PBEsol on HSE06 geometries predicts that Mn_B in boron nitride (F-43m) (charge +1, spin 1/2, about D2d symmetry, nucleus: B with 4 N at 1.54 to 1.57 Å, 2.62 Å from the atom with the most spin, mean of 8 alike) (remark: not a gapped ground state in this method) has an isotropic ¹¹B hyperfine coupling a of 4.96 MHz, an axial ¹¹B hyperfine coupling b (A∥ = a + 2b) of 1.56 MHz, a quadrupole coupling eQVzz/h of ¹¹B of -0.35 MHz and a net spin on the atom (in its Voronoi cell) of 0.004 electrons.